DFT-HSE06 predicts that a V_Sr center in Ba3 O9 Sb2 Sr1 (P1̄, triclinic) (Wyckoff position 1b at (0, 0, 0.5)) has an ε(+3/+2) − Ev of 0.84 eV, an Ec − ε(+3/+2) of 4.28 eV, an ε(+2/+1) − Ev of 0.88 eV and an Ec − ε(+2/+1) of 4.25 eV.
r²SCAN with HSE06 band edges predicts that interstitial N in Ca4GeN4 (P21/c) (in the growth that favours it most) (remark: further charges may be stable) has a formation energy in the +3 charge state with the Fermi level at the valence band maximum of -0.13 eV and a formation energy in the +2 charge state with the Fermi level at the valence band maximum of -0.11 eV.